Crystal & Space group & System & Method & Result \\
\hline
CrRh$_{3}$ & - & (100) slab, about 8 Å thick, with V for the outermost Cr & DFT (PBEsol) & mean NN distance 2.520 Å; thickness between the outermost atoms 5.560 Å; distance from a substituted site to the nearest host atom in the film 2.510 Å \\
ordered Al$_{0.5}$Ga$_{0.5}$N & P3m1 & (11$\bar{2}$0) slab, 6.3 Å film & DFT (r2SCAN) & mean NN distance 1.842 Å; geometric slab thickness excluding atomic radii 4.847 Å; minimum distance between any two atoms 1.772 Å \\
AuPS$_{2}$ & Pm & nanosheet, 1 layer & HSE06+D3 & mean NN distance 2.103 Å; thickness between the outermost atoms 2.930 Å; length of lattice vector a 3.218 Å; unit-cell parameter b 5.532 Å \\
NbOBr2 & P-1 & sheet, 2 layers & r2SCAN+D3(BJ) & mean NN distance 2.227 Å; thickness between the outermost atoms 10.99 Å; average spacing between adjacent layers 6.776 Å \\
HfPt$_{2}$Cu & I4/mmm & (100) slab, 4.0 Å film & DFT (r2SCAN) & mean NN distance 2.708 Å; geometric slab thickness excluding atomic radii 2.065 Å; minimum distance between any two atoms 2.707 Å \\
ordered AlP$_{0.4}$As$_{0.4}$Sb$_{0.2}$ & Cm & (010) slab, 6.0 Å film & hybrid DFT (HSE06) & mean NN distance 2.403 Å; geometric slab thickness excluding atomic radii 4.862 Å; minimum distance between any two atoms 2.318 Å \\
ordered In$_{0.6}$Ga$_{0.4}$As$_{0.6}$Sb$_{0.4}$ & Imm2 & (100) slab, 8.6 Å film & DFT (r2SCAN) & mean NN distance 2.583 Å; geometric slab thickness excluding atomic radii 7.300 Å; minimum distance between any two atoms 2.429 Å \\
ZrTa$_{2}$WC$_{4}$ & R3m & (11$\bar{2}$0) slab, 7.9 Å film & DFT (r2SCAN) & mean NN distance 2.103 Å; geometric slab thickness excluding atomic radii 6.433 Å; minimum distance between any two atoms 1.937 Å \\